SbBN2 (space group #156) was studied in SevenNet-l3i5 (machine-learned potential), where its lowest Γ-point phonon frequency excluding acoustic modes (imaginary reported as negative) equals 170.4 1/cm.
Within PBEsol, cubic BTO (space group #221) (-4.5% biaxial strain parallel to (001), zero out-of-plane strain) is found to have a lowest Γ-point phonon frequency excluding acoustic modes (imaginary reported as negative) of -178.4 1/cm.
Within MACE-MPA-0 (machine-learned potential), Cu2LiNaSe2 (space group #99) (uniaxial [001] strain of -1.5%) is found to have a lowest Γ-point phonon frequency excluding acoustic modes (imaginary reported as negative) of 65.39 1/cm.
Within GFN1-xTB (tight binding), Co3IrSi4 (space group #146) (uniaxial [0001] strain of +2%) is found to have a lowest Γ-point phonon frequency excluding acoustic modes (imaginary reported as negative) of 114.9 1/cm.
Within PBEsol, Ba2S3 (space group #109) (uniaxial [001] strain of +4.5%) is found to have a lowest Γ-point phonon frequency excluding acoustic modes (imaginary reported as negative) of 33.08 1/cm, a direction-averaged optical dielectric constant of 5.622 and a n∞ (orientational average) of 2.371.
CdTl2GeTe4 (space group #121) was studied in PBEsol, where its lowest Γ-point phonon frequency excluding acoustic modes (imaginary reported as negative) equals -46.60 1/cm.
InSc2YN4 (space group #119) was studied in optB88-vdW, where its lowest Γ-point phonon frequency excluding acoustic modes (imaginary reported as negative) equals 134.8 1/cm.
Within SevenNet-0 (machine-learned potential), Al2Co (space group #164) is found to have a lowest Γ-point phonon frequency excluding acoustic modes (imaginary reported as negative) of 186.8 1/cm.
Rh3ScC (space group #221) (in the unit cell of ErRh3C) was studied in PBEsol, where its lowest Γ-point phonon frequency excluding acoustic modes (imaginary reported as negative) equals 123.6 1/cm.
WMo2C3 (space group P-6m2) (at 9 GPa) was studied in PBEsol, where its lowest Γ-point phonon frequency excluding acoustic modes (imaginary reported as negative) equals 174.9 1/cm.
Within PBE, BiCuLi2 (space group #225) is found to have a lowest Γ-point phonon frequency excluding acoustic modes (imaginary reported as negative) of 65.17 1/cm.
AuNa3Cl4 (space group #139) was studied in PET-OMat-S (machine-learned potential), where its lowest Γ-point phonon frequency excluding acoustic modes (imaginary reported as negative) equals 26.18 1/cm.